DFT results

cubic Cs$_{2}$AgGaCl$_{6}$ (Fm$\bar{3}$m, cubic), (1 1 0) surface plane, film 14.3 angstroms in thickness
functional: HSE
electron affinity: 4.50 eV